Computed values

- H substituted for a single top-layer Si atom at the Si/Ti-terminated (131) face of C54-structured TiSi<sub>2</sub>, axes a < b < c, H sits at the side of the vacancy, whose formation is included: r²SCAN+rVV10 on rescaled rev-vdW-DF2 geometries (remark: the same calculation in rev-vdW-DF2 missed its lab check on pure metals) E<sub>f</sub>(H_Si) with μ_H = ½ E(H<sub>2</sub>, g) and μ_Si from bulk Si 0.27 eV, segregation energy E<sub>seg</sub> with respect to the same type of site at a depth of 4.6 Å (negative if this site is favoured) -1.91 eV
- Si/Ti-terminated Ti<sub>5</sub>Si<sub>3</sub>(0001) with one Ti atom 5.1 Å below the surface replaced by S, S moves off-site on relaxation: r²SCAN+rVV10 on rescaled rev-vdW-DF2 geometries (remark: the same calculation in rev-vdW-DF2 missed its lab check on pure metals; the slab may have a lower magnetic state) E<sub>f</sub>(S_Ti) referenced to H<sub>2</sub>S(g) − H<sub>2</sub>(g) and solid Ti 0.43 eV
- Hf in place of one Ti atom 0.4 Å below the Si/Ti-terminated TiSi(210) surface, axes b < c < a: rev-vdW-DF2 (remark: this method missed its lab check on pure metals) Hf_Ti defect formation energy with chemical potentials from solid Hf and solid Ti 0.15 eV, segregation energy E<sub>seg</sub> with respect to the same type of site at a depth of 5.1 Å (negative if this site is favoured) 0.04 eV
- Pd in place of one Ru atom 2.3 Å below the stepped Ru(10-15) surface: BEEF-vdW on rescaled rev-vdW-DF2 geometries (remark: the same calculation in rev-vdW-DF2 missed its lab check on pure metals) Pd_Ru defect formation energy with chemical potentials from solid Pd and solid Ru 0.74 eV, segregation energy E<sub>seg</sub> with respect to the same type of site at a depth of 3.9 Å (negative if this site is favoured) 0.19 eV